{"formula": "YGa₆/GaN(0001̄) stack", "xc": "r²SCAN", "areal energy density of the interface [J/m2]": 0.63}
{"formula": "ZrNi₃/CdZnTe₂(110) stack", "xc": "r²SCAN", "areal energy density of the interface [J/m2]": 0.94}
{"formula": "Hf₅Ga₃/BAs(001) stack", "xc": "r²SCAN", "areal energy density of the interface [J/m2]": 0.59}
{"formula": "PtBi/4H-SiC(0001) stack", "xc": "r²SCAN", "areal energy density of the interface [J/m2]": 0.69}
{"formula": "HfAl₃/InGaP₂(001) stack", "xc": "r²SCAN", "areal energy density of the interface [J/m2]": 0.72}
{"formula": "ZrSi₂/CdS(0001) stack", "xc": "r²SCAN", "areal energy density of the interface [J/m2]": -0.92}
{"formula": "Ir2Si on ZnTe(001)", "xc": "r²SCAN", "areal energy density of the interface [J/m2]": 1.34}
{"formula": "Nb2Se3 on Cd2SeTe(110)", "xc": "r²SCAN", "areal energy density of the interface [J/m2]": 0.37}
{"formula": "Pt₂Si/GaSb(001) stack", "xc": "r²SCAN", "areal energy density of the interface [J/m2]": 0.63}
{"formula": "ZrOs/α-Ga₂O₃(0001) stack", "xc": "r²SCAN", "areal energy density of the interface [J/m2]": -0.28}
{"formula": "Mg/CdTe(001) stack", "xc": "r²SCAN", "areal energy density of the interface [J/m2]": -0.73}
{"formula": "NbC/β-Ga₂O₃(2̄01) stack", "xc": "r²SCAN", "areal energy density of the interface [J/m2]": 0.20}
{"formula": "Pt₂Si/Si(001) stack, with P segregated at the interface", "xc": "r²SCAN", "areal energy density of the interface [J/m2]": 0.55}
{"formula": "TiSi on diamond(111)", "xc": "r²SCAN", "areal energy density of the interface [J/m2]": 3.21}
{"formula": "PtGe/AlGaAs₂(110) stack", "xc": "r²SCAN", "areal energy density of the interface [J/m2]": 0.78}
{"formula": "AuGa on 3C-SiC(001)", "xc": "r²SCAN", "areal energy density of the interface [J/m2]": 1.43}